A Zn atom (neighbours O at 1.91, 1.98 and 2.05 Å; H at 1.62 Å; nearest metal Zn at 2.76 Å; 1.62 Å from the defect) at an O vacancy with one H 2.6 Å away (charge -1; as H on metal; the missing O was bonded to 2 In and 2 Zn; the metals nearest to the vacant site are In at 1.6 Å, In at 2.0 Å, Zn at 2.2 Å, Zn at 2.3 Å and Ga at 3.4 Å) in a-InGaZnO4 at a low density of 5.24 g/cm³ was studied in LAK ΔSCF on r²SCAN geometries (remark: not checked against measurements; a learned potential made the glass; metals trap two of the electrons, and in HSE06 such forms are almost never as stable as charge +1; without the cell's charged background, about 0.2 eV higher per unit of positive charge), where its core-level Zn 2p binding-energy shift (relative to its element's mean in the defect-free film) equals -0.24 eV. Within LAK on r²SCAN geometries, an O atom (bonded to 2 In and 2 Zn; to 2 In and 1 Zn without the defect; 3.25 Å from the defect) at an O vacancy with one H 3.6 Å away (charge -1; as H on metal; the missing O was bonded to 2 In and 1 Zn; the metals nearest to the vacant site are In at 1.6 Å, In at 2.1 Å, In at 2.2 Å, Zn at 2.6 Å and Zn at 3.1 Å) in a-In–Ga–Zn–O with cation ratio In:Ga:Zn = 3:1:1 (remark: such values missed their lab check; a learned potential made the glass; it may ionize in a larger cell; metals trap two of the electrons, and in HSE06 such forms are almost never as stable as charge +1) is found to have a quadrupole coupling C_Q of ¹⁷O of 2.09 MHz.